DFT results

With r2SCAN, we obtain for iridium-193 Mössbauer spectra of Co8Ir in #139 an Ir Mössbauer isomer shift with respect to iridium metal of 0.89 mm/s.

Calculations on iridium-193 Mössbauer spectra of Y2Rh3IrP4 in #115 with r2SCAN yield an Ir Mössbauer isomer shift with respect to iridium metal of -0.82 mm/s.

With r2SCAN, we obtain for iridium-193 Mössbauer spectra of TaNbRhIr in #119 an Ir Mössbauer isomer shift with respect to iridium metal of 1.30 mm/s.

With r2SCAN, we obtain for iridium-193 Mössbauer spectra of La6CoIrPt2 in #146 an Ir Mössbauer isomer shift with respect to iridium metal of 3.63 mm/s.

Calculations on iridium-193 Mössbauer spectra of Mg2IrIn in #194 with r2SCAN yield an Ir Mössbauer isomer shift with respect to iridium metal of 0.29 mm/s.

Calculations on iridium-193 Mössbauer spectra of Sc4IrTe in #62 with r2SCAN yield an Ir Mössbauer isomer shift with respect to iridium metal of 2.59 mm/s.

Calculations on iridium-193 Mössbauer spectra of La4IrSn in #11 with r2SCAN yield an Ir Mössbauer isomer shift with respect to iridium metal of 2.94 mm/s.

With r2SCAN, we obtain for iridium-193 Mössbauer spectra of Zr3MnIr2 in #123 an Ir Mössbauer isomer shift with respect to iridium metal of 1.65 mm/s.

Calculations on iridium-193 Mössbauer spectra of Ba4IrAg in #15 with r2SCAN yield an Ir Mössbauer isomer shift with respect to iridium metal of 2.41 mm/s.

Calculations on iridium-193 Mössbauer spectra of NbIrGa in #187 with r2SCAN yield an Ir Mössbauer isomer shift with respect to iridium metal of 0.37 mm/s.

With r2SCAN, we obtain for iridium-193 Mössbauer spectra of CaZr2Ir2 in #139 an Ir Mössbauer isomer shift with respect to iridium metal of 2.74 mm/s.

With r2SCAN, we obtain for iridium-193 Mössbauer spectra of AuIrS2 in #194 an Ir Mössbauer isomer shift with respect to iridium metal of -0.40 mm/s.

With r2SCAN, we obtain for iridium-193 Mössbauer spectra of CuSnIrS4 in #74 an Ir Mössbauer isomer shift with respect to iridium metal of -0.92 mm/s.

Calculations on iridium-193 Mössbauer spectra of ZnIr2Se4 in #227 with r2SCAN yield an Ir Mössbauer isomer shift with respect to iridium metal of -0.70 mm/s.

With r2SCAN+rVV10, we obtain for the 193Ir Mössbauer spectrum of PdIrTe4 in P2/m an Ir Mössbauer isomer shift with respect to iridium metal of -0.54 mm/s.

With r2SCAN, we obtain for iridium-193 Mössbauer spectra of CaIrPdSi2 in #119 an Ir Mössbauer isomer shift with respect to iridium metal of 0.00 mm/s.

With r2SCAN, we obtain for iridium-193 Mössbauer spectra of Mg3Ni2IrIn3 in #189 an Ir Mössbauer isomer shift with respect to iridium metal of 0.15 mm/s.

With r2SCAN, we obtain for iridium-193 Mössbauer spectra of Sc3Mg3IrGe2 in #189 an Ir Mössbauer isomer shift with respect to iridium metal of 1.43 mm/s.

Calculations on the 193Ir Mössbauer spectrum of YIrGe2 in Immm with r2SCAN yield an Ir Mössbauer isomer shift with respect to iridium metal of 0.17 mm/s.

With r2SCAN, we obtain for iridium-193 Mössbauer spectra of ScIr3B4 in #176 an Ir Mössbauer isomer shift with respect to iridium metal of 0.23 mm/s.

With r2SCAN, we obtain for iridium-193 Mössbauer spectra of Fe2IrZn in #123 an Ir Mössbauer isomer shift with respect to iridium metal of 0.13 mm/s.

Calculations on iridium-193 Mössbauer spectra of TiRuIrGa in #216 with r2SCAN yield an Ir Mössbauer isomer shift with respect to iridium metal of -0.01 mm/s and an Ir Mössbauer ΔEQ of 0.00 mm/s.

Calculations on iridium-193 Mössbauer spectra of SrIrCuAl5 in #44 with r2SCAN yield an Ir Mössbauer isomer shift with respect to iridium metal of 1.08 mm/s.

With r2SCAN, we obtain for iridium-193 Mössbauer spectra of Ir2ZrIn in #139 an Ir Mössbauer isomer shift with respect to iridium metal of -0.15 mm/s.